formula, system, theory, remark, result
non-crystalline Ga-Zn oxide of metal composition Ga:Zn = 1:2, "O atom (bonded to 1 Ga and 2 Zn; 1.63 Å from the defect) at interstitial H (charge -1; as a hydroxyl; nearest metals Ga at 2.4 Å, Zn at 2.5 Å, Zn at 2.5 Å, Zn at 2.6 Å and Zn at 3.0 Å)", LAK on r²SCAN geometries, "such values missed their lab check; a learned potential made the glass; it may ionize in a larger cell; metals trap two of the electrons, and in HSE06 such forms are almost never as stable as charge +1", quadrupole coupling C_Q of ¹⁷O 3.33 MHz
wurtzite GaN alloyed with In at 33.3% of the cation sites, "(0001) monodomain film, in-plane biaxial strain +1%, a single quasi-random Ga32In16N48 configuration", GGA-PBEsol, not checked against measurements, elastic constant C11 274 GPa; elastic constant C12 107 GPa; elastic constant C13 90 GPa; elastic constant C33 294 GPa; elastic constant C44 74 GPa